DFT results

We ran transition-state theory on optB88-vdW//r2SCAN+rVV10 (no better than guessing on published processes) on the initial uptake of bis(ethylcyclopentadienyl)ruthenium after the inhibitor acetic acid (100 Pa; a full layer wherever it stays) on TiN(111), with a full layer of O in the places of the next N, and H on one O in three versus methylated amorphous SiO2 (a model of SiOCH), with 2.8 Si-CH3 and 1.4 OH per nm² (precursor supplied at 10 Pa) (remark: r2SCAN+rVV10 missed its lab check on sticking probabilities; first steps on ideal surfaces, not a film's selectivity; one patch of a glass that a learned potential made; the limits are for a further step that takes 1 s or no time; the slab may have a lower form; this approach missed its lab check on selectivity; uptake on oxidised TiN is rough) and found that its lower bound on log₁₀(r_TiN,ox/r_SiOCH) for oxidized TiN at 150 °C is 12.4 and its upper limit of lg(R_TiN,ox/R_SiOCH) at T = 150 °C is 24.7.